DFT results

Within optB88-vdW//rev-vdW-DF2, AlH2I adsorbed on Al/Cu-terminated θ-CuAl2(101) (remark: the same calculation in rev-vdW-DF2 missed its lab check on binding energies) is found to have a harmonic Gibbs free energy of adsorption at 10 Pa and 200 °C of -0.25 eV, a harmonic Gibbs free energy of adsorption at 10 Pa and 300 °C of 0.01 eV and a harmonic Gibbs free energy of adsorption at 10 Pa and 400 °C of 0.28 eV.
Within optB88-vdW//rev-vdW-DF2, Al(hfac)(CH3)2 adsorbed on Al/Cu-terminated η2-CuAl(001) (axes b < c < a) (hfac: hexafluoroacetylacetonate) (remark: the same calculation in rev-vdW-DF2 missed its lab check on binding energies) is found to have a harmonic Gibbs free energy of adsorption at 10 Pa and 200 °C of -1.48 eV, a harmonic Gibbs free energy of adsorption at 10 Pa and 300 °C of -1.15 eV and a harmonic Gibbs free energy of adsorption at 10 Pa and 400 °C of -0.82 eV.
F atom adsorbed on the Rh(100) surface was studied in r2SCAN+rVV10//rev-vdW-DF2 (remark: the same calculation in rev-vdW-DF2 missed its lab check on binding energies), where its harmonic Gibbs free energy of adsorption at 10 Pa and 200 °C equals -2.99 eV, its harmonic Gibbs free energy of adsorption at 10 Pa and 300 °C equals -2.79 eV and its harmonic Gibbs free energy of adsorption at 10 Pa and 400 °C equals -2.58 eV.
AlH2(N(CH3)2)* on mixed Al/Ru-terminated RuAl(110) was studied in optB88-vdW//rev-vdW-DF2 (remark: the same calculation in rev-vdW-DF2 missed its lab check on binding energies), where its harmonic Gibbs free energy of adsorption at 10 Pa and 200 °C equals -2.43 eV, its harmonic Gibbs free energy of adsorption at 10 Pa and 300 °C equals -2.19 eV and its harmonic Gibbs free energy of adsorption at 10 Pa and 400 °C equals -1.95 eV.